Computed values

compound & space group & theory & remark & energy relative to the composition-weighted average of Si$_{2}$S$_{3}$Se and Ge$_{2}$S$_{3}$Se in their Cm forms [meV atom⁻¹] \\
\hline
SiGeS$_{3}$Se & P1 & DFT-r2SCAN & doubtful: it includes the strain energy of another functional's geometry & 5.797 \\